Computed values

ZnSnP2 in #122 (with the lattice vectors of ZnGeP2) was studied in DFT-PBE, where its electron effective mass equals 0.33 m_e.

Within DFT-PBE, ZrSi2O6 in C222 (+1.5% biaxial strain in the (001) plane) is found to have a longest distance from O to its first shell of neighbours of 1.635 Å and a strain normal to the (001) plane of -1.946 %.

Within DFT-r2SCAN, IrWO5 in #38 is found to have a volume of 13 Å³/atom.

GeSi4C5 in #8 (-1.5% uniaxial deformation along [010]) was studied in GFN1-xTB (tight binding), where its computed band gap equals 1.9 eV.